Simulation summary

HfPd2P2 [P-3m1] was studied in DFT-PBEsol, where its cell volume per atom equals 16.1 Å3/atom. Within DFT (r2SCAN), a neutral missing Al atom (VAl) (site 2 of 2) in ScAl5N6 [P31m] (36-atom cell, chemical potentials of the pure elements) is found to have a defect formation energy of 9.75 eV. Sb substituting for Se (site 1 of 6) in a sheet of WMo4S4Se6 (1 in 12) was studied in MS1, where its largest local spin magnetic moment μ_spin equals 0.145 μB. Within DFT (r2SCAN), substitutional Ru on the Cu site (RuCu) (site 2 of 2) in famatinite-type Cu3AsSe4 (site fraction 1/12) is found to have an average DOS within approximately ±0.4 eV of the Fermi level of 0.387 states/eV per atom. Within DFT-PBEsol, the HgGeSe(010) surface [P2_1/m] (9.9-Å-thick slab) is found to have a mean nearest-neighbour distance of 2.655 angstrom, a film thickness (nucleus to nucleus) of 8.743 angstrom and a min. internuclear distance of 2.412 angstrom. A (001)-oriented slab of Ta3Mo4 (roughly 11 Å in thickness, a {100} face of the cubic parent, outermost molybdenum substituted with niobium) was studied in DFT (r2SCAN), where its average DOS within approximately ±0.2 eV of the Fermi level equals 0.938 states/eV per atom. MnAl2O4 spinel was studied in DFT-PBEsol (remark: not the ground state), where its magnetic moment equals 0.71 μB/atom. ordered In0.75Ga0.25Sb0.5As0.5 [Amm2] was studied in hybrid DFT (HSE06), where its calculated band-gap energy equals 0.44 eV. Within r²SCAN+D3(BJ)-ATM, a 2D slab of 2H-VSe2 (1L) is found to have a cleavage energy of 0.32 J/m^2. Substitutional Fe on the Co site (FeCo) in CoAl5 [I4/mcm] (site fraction 1/4) was studied in MS1, where its average DOS within approximately ±0.4 eV of the Fermi level equals 0.377 states/eV per atom. Cu substituting for In in wolframite-type InVO4 [P2/c] (1 in 4) was studied in rMS-RPBEl, where its calculated energy separation between the highest filled and lowest empty states equals 0.550 eV. Within SOGGA, a neutral Zr vacancy (10-fold site) in ZrSb [Cmcm] (36-atom cell, Sb-rich) (remark: doubtful: it includes the strain energy of another functional's geometry) is found to have a defect formation energy of 1.85 eV. Experiment gives undoped Ga2O3 (α, corundum, R-3c) a band gap of 5.1 eV. Te substituting for Ga in α-Ga2O3 [R-3c] (1 in 16) was studied in hybrid DFT (HSE06), where its calculated widest DOS gap near the Fermi level E_F equals 2.672 eV and its calculated energy separation between the highest filled and lowest empty states equals 0.000 eV. The (100) surface of K2TlPO4 [Imm2] (5.7 Å film) was studied in DFT-PBEsol, where its ionisation energy equals 3.23 eV. In2ZrF6 [C2/m] was studied in DFT-PBEsol (remark: doubtful), where its unit cell dimension c equals 6.858 angstrom. Sc2SbS [R3m] was studied in DFT-PBEsol, where its average DOS within approximately ±0.2 eV of the Fermi level equals 0.752 states/eV per atom, its average electron speed at the Fermi level equals 3.277 10⁵ m/s, its arithmetic mean of the Voigt and Reuss shear moduli equals 35.13 GPa, its Young's modulus (Voigt–Reuss–Hill average) equals 92.59 GPa, its second-order elastic constant C11 equals 100.9 GPa and its second-order elastic constant C12 equals 60.22 GPa. Within MACE-MPA-0 (machine-learned potential), CsCo2P2 [I4/mmm] (remark: without LO-TO splitting) is found to have a highest phonon wavenumber at q = 0 (without LO–TO splitting) of 306 cm-1. ordered Sr0.5Ca0.5ZrN2 [Imma] was studied in r²SCAN-L, where its average DOS within approximately ±0.4 eV of the Fermi level equals 0.170 states/eV per atom. Substitutional Se on the Li site (SeLi) in ilmenite-type LiNbO3 (site fraction 1/8) was studied in DFT-PBEsol, where its net spin magnetisation per cell equals 1 μB and its largest local spin magnetic moment μ_spin equals 0.250 μB. Within DFT-PBEsol, Cu2P [Fm-3m] is found to have a softest optical mode frequency at q = 0 (negative if unstable) of 159.0 cm-1. Within DFT-PBEsol, substitutional Ru on the Fe site (RuFe) (next to 2 Se and 4 Te) in ordered FeTe1.5Se0.5 [Pm] (site fraction 1/8) is found to have an average DOS within approximately ±0.4 eV of the Fermi level of 0.284 states/eV per atom. the Ca2Ag(100) surface [I4/mmm] (3.7-Å-thick slab) was studied in HISS (remark: doubtful), where its average DOS within approximately ±0.2 eV of the Fermi level equals 0.548 states/eV per atom. Within DFT (r2SCAN), ordered In0.125Ga0.5Al0.375P [P-42m] is found to have a lattice parameter along the a axis of 5.519 angstrom and a unit cell dimension c of 11.04 angstrom. Within MS1, substitutional Al on the In site (AlIn) (site 1 of 8) in ordered InP0.75Sb0.25 [P1] (site fraction 1/16) is found to have a calculated energy separation between the highest filled and lowest empty states of 0.000 eV. The (110) surface of CrRuIrGa [F-43m] (10.5 Å film) was studied in DFT-PBEsol (remark: not the ground state), where its mean nearest-neighbour distance equals 2.513 angstrom, its film thickness (nucleus to nucleus) equals 8.971 angstrom and its min. internuclear distance equals 2.374 angstrom. the Y5CS5(010) surface [C2/m] (8.1-Å-thick slab) was studied in hybrid DFT (HSE06), where its E_vac − E_F equals 2.79 eV. Within DFT (r2SCAN), the (100) surface of MnZn2N3 [Cmc21] (4.7 Å film) (remark: not the ground state) is found to have an E_vac − E_CBM of 4.07 eV. Neutral Al on the Ir site (AlIr) in RuIrNi2Al4 [R-3m] (supercell of 32 atoms) was studied in DFT (r2SCAN), where its mean radial displacement of the defect's first coordination shell (positive outward) equals 0.052 angstrom and its maximum host-atom displacement Δr_max equals 0.058 angstrom. Within r²SCAN+SOC, substitutional Ta on the vanadium site (Ta_V) in Nb6VPd [I4/mmm] (site fraction 1/4) is found to have a substitutional energy of -0.18 eV. MgPdGa [Pnma] was studied in DFT (r2SCAN), where its cell volume per atom equals 16.4 Å3/atom. Within hybrid DFT (HSE06), the (010) surface of La5PAs4 [Immm] (6.1 Å film) (remark: doubtful: this k-mesh is coarse for a metal) is found to have an ionisation energy of 3.83 eV. Within EV93, YCoSn [Pnma] is found to have an average DOS within approximately ±0.4 eV of the Fermi level of 0.748 states/eV per atom.